DFT results

HSE06+D3 run on AgIn3P2Se2 (P-4m2) finished: volume per atom = 25.8 Å³ per atom
r2SCAN run on Zr2SnN (P63/mmc) finished: volume per atom = 17.3 Å³ per atom
r2SCAN run on hexagonal Y3Ge5 (P-62c) finished: volume per atom = 21.5 Å³ per atom
PBEsol run on Sc4TaC4 (C2/m) finished: volume per atom = 13.3 Å³ per atom